Calculated properties

Calculations on the gallium–zinc complex (Ga_Zn–Zn_Ga) in monoclinic InGaZnO₄ in P2/m (Ga and Zn ordered in rows, charge +1, spin 1/2, about C1 symmetry, nucleus: In with 6 O at 2.15 to 2.21 Å, 4.68 Å from the atom with the most spin) with HSE06 yield a ¹¹⁵In nuclear quadrupole coupling constant of 143 MHz, an EFG asymmetry (Vxx − Vyy)/Vzz of 0.71 and a site spin magnetisation (Voronoi-cell integration) of 0.000 electrons.